DFT results

| Crystal | Symmetry | System | experimental value | Method | Remark | Result |
|---|---|---|---|---|---|---|
| LiSi2N3 | Cmc21 | - | - | revPBE | doubtful: it includes the strain energy of another functional's geometry | formation energy per atom -1.02 eV per atom |
| SnSi4C5 | R3m | +0.5% biaxial strain in the (0001) plane | - | PBE | - | cell parameter a 3.209 Å; c-axis length 39.38 Å; D_calc 4.128 g/cm³; average nearest-neighbor distance 1.914 Å; min. Si–1NN distance 1.853 Å; distance from Si to its farthest first-shell neighbor 1.954 Å |
| Ta3NbC4 | C2/m | +0.5% uniaxial strain along [001] | - | r2SCAN | - | distance from Nb to its farthest first-shell neighbor 2.256 Å; average transverse strain -0.121 % |
| SnNiIn2 | Fm-3m | - | - | PET-OMat-S (machine-learned potential) | without LO-TO splitting | maximum zone-center phonon frequency (no LO-TO splitting) 108 cm⁻¹ |
| AgAuNi2 | Pmm2 | under uniaxial strain of -3% in the [100] direction | - | WC | - | D(E) averaged from about 0.2 eV below to about 0.2 eV above EF 1.158 states/eV per atom; mean Fermi velocity ⟨vF⟩ 2.426 10⁵ m/s; spin polarization near the Fermi level -57.41 %; maximum local spin moment 0.359 μB |
| Fe3La4O10 | I4/mmm | - | - | MACE-MPA-0 (machine-learned potential) | - | cell volume per atom 13.1 A^3/atom |
| Ge3BiSb5Te12 | - | sheet | - | r2SCAN | - | IP 5.07 eV |
| fcc Ni | - | - | saturation moment per atom 0.604 μB (fcc) | PBE | - | magnetic moment 0.65 μB/atom |